DFT results

## BaSrAuBi (space group #216)
PBEsol results
remark: without LO-TO splitting
highest optical phonon frequency at Γ: 102 cm^-1

## boron antimonide (space group #136)
r²SCAN results
remark: without LO-TO splitting
highest optical phonon frequency at Γ: 664 cm^-1

## α-Bi2SeO5 (space group Aem2), -0.8% biaxial strain in the (100) plane
rVV10 results
remark: without LO-TO splitting
highest optical phonon frequency at Γ: 745 cm^-1

## RbInPH (space group P63mc)
PET-OMAD-S+D3(BJ) (machine-learned potential) results
remark: without LO-TO splitting
highest optical phonon frequency at Γ: 1532 cm^-1

## KRhF6 (space group #148)
r²SCAN results
remark: without LO-TO splitting
highest optical phonon frequency at Γ: 640 cm^-1

## epsilon-Bi2O3 (space group Pccn), +3% biaxial strain in the (100) plane
PBEsol results
remark: without LO-TO splitting
highest optical phonon frequency at Γ: 577 cm^-1

## CuC4N2H4Cl2 (space group C2/m), at 3 GPa
MACE-MPA-0+D3(BJ) (machine-learned potential) results
remark: without LO-TO splitting
highest optical phonon frequency at Γ: 3177 cm^-1

## Zn5SeTe4 (space group #82)
PBEsol results
remark: without LO-TO splitting
highest optical phonon frequency at Γ: 205 cm^-1

## Pt3Ni2In (space group P4/mmm)
r²SCAN results
remark: without LO-TO splitting
highest optical phonon frequency at Γ: 219 cm^-1

## LiHgBiF6 (space group P3)
PBEsol results
remark: without LO-TO splitting
highest optical phonon frequency at Γ: 405 cm^-1

## GaAl3Sb3As (space group Pmm2), +0.75% biaxial strain in the (100) plane
SevenNet-l3i5 (machine-learned potential) results
remark: without LO-TO splitting
highest optical phonon frequency at Γ: 297 cm^-1

## L12 Pt3Ni (space group Pm-3m)
HISS results
remark: doubtful; without LO-TO splitting
highest optical phonon frequency at Γ: 209 cm^-1

## IrPt4 (space group #87), +2% uniaxial deformation along [110]
MACE-MPA-0 (machine-learned potential) results
remark: without LO-TO splitting
highest optical phonon frequency at Γ: 160 cm^-1

## GaAl2N3 (space group #71), pressure: 2 GPa
PBEsol results
remark: without LO-TO splitting
highest optical phonon frequency at Γ: 652 cm^-1

## bismuth oxyselenide (space group #139), sheared by +1.5% between the [001] and [110] axes
HSE06 results
remark: without LO-TO splitting
highest optical phonon frequency at Γ: 439 cm^-1

## CaZrP2O8 (space group C2/m)
PBEsol results
remark: without LO-TO splitting
highest optical phonon frequency at Γ: 1191 cm^-1